Calculated properties

a free-standing (110) film of 5 cation layers cut from polar orthorhombic (Pmn21) HfO2, indexed on a 3.4 × 5.1 × 3.8 Å cell, bare by LDA on r2SCAN+rVV10 geometries (remark: not checked against measurements) => surface energy (mean of both faces) 1.58 J/m², energy relative to the bulk monoclinic (P21/c) phase 560.7 meV per cation, energy of the crystal that it was cut from relative to the bulk monoclinic (P21/c) phase 101.0 meV per cation, magnitude of the difference between its faces' vacuum levels 0.00 eV